First-principles data

According to r²SCAN, the (1 1 1) facet of orthorhombic SrAg2GeS4 (Ama2) has a surface energy of 0.5 J/m².
According to r²SCAN, the (110) surface of Tl2HgSnS4 (I-42m) has a surface energy of 0.1 J/m².
At the r²SCAN level, the (120) surface of V3N2 (Pmn21) shows a work function of 3.6 eV.
At the optB86b-vdW level, orthorhombic GaTeCl (Pnnm) shows a density of 4.47 g/cm³ and an energy above competing phases of -46 meV/atom. When GaTeCl (phase not stated) is measured, the density is 4.17 g/cm³.
At the r²SCAN level, the (3 0 1) facet of tetragonal TiAu4 (I4/m) shows a work function of 4.5 eV.
At the r²SCAN+U level, triclinic Li8Mn3Cr(PO4)6 (P1) shows a density of 2.96 g/cm³ and an energy above competing phases of 34 meV/atom.
At the r²SCAN level, monoclinic PdTe5 (P2/m) shows a shear modulus of 18 GPa and a Young's modulus of 47 GPa.
At the HSE06 level, tetragonal Zn2SnS4 (I-42m) shows a calculated band gap of 2.8 eV.
According to r²SCAN, monoclinic YTi4N6 (C2) has a net magnetic moment of 0.0 μB per atom.
At the r²SCAN level, cubic Ni3CdN (Pm-3m) shows a bulk modulus of 203 GPa.
At the r²SCAN level, the (100) surface of Ta6AlSb (Pm-3) shows a surface energy of 2.2 J/m².
According to r²SCAN, orthorhombic Ti4AlGe6Si (Pmm2) has a bulk modulus of 120 GPa.
According to r²SCAN+U, monoclinic Sr2FeTaO6 (P21/c) has a formation energy of -3.0 eV per atom.
According to r²SCAN, the (112) surface of Os2Si3 (P-4c2) has an ionization potential of 4.7 eV.
At the r²SCAN+U level, VO2(B) (C2/m) shows a largest atomic moment of 1.05 μB, a magnetisation of 0.34 T, a size of the spin polarisation at Fermi level of 100 % and a lead of parallel spins over the best other order of 7 meV per magnetic atom.
At the r²SCAN level, the (1 0 1) facet of orthorhombic HfVW (Imma) shows a surface energy of 2.8 J/m².
At the HSE06 level, AgInI4 (I-4) shows a calculated least direct gap of 2.82 eV and a calculated band gap with spin-orbit coupling of 2.49 eV.
According to HSE06, Bi2FeO6 (C2/c) has a calculated band gap of 1.9 eV.
At the r²SCAN level, hexagonal BaCoSbH2 (P63/mmc) shows a largest atomic moment of 0.61 μB, a magnetisation of 0.00 T, a size of the spin polarisation at Fermi level of 0.00 % and a lead of parallel spins over the best other order of -42 meV per magnetic atom.
At the r²SCAN level, elpasolite Rb2NaInF6 shows a formation energy of -3.0 eV per atom.
According to r²SCAN, Li4MnFe3(BO3)4 (P1) has a volume of 10 Å³ per atom.
At the r²SCAN+rVV10 level, SiTe (Cmcm) shows a volume of 31 Å³ per atom.
At the G₀W₀@r²SCAN, with r²SCAN's spin-orbit correction level, Mg2Cd2Te3Se (Cm) (light: lamp, lifetime: 1, gap: G0W0, bands: semilocal) shows a calculated band gap in the cell of 2.32 eV.
At the r²SCAN level, Ca5Ni3 (I4/mcm) shows a density of 3.17 g/cm³, an energy above competing phases of 93 meV/atom, a cohesive energy of 3.05 eV/atom and a states at Fermi level of 0.61 per eV per atom.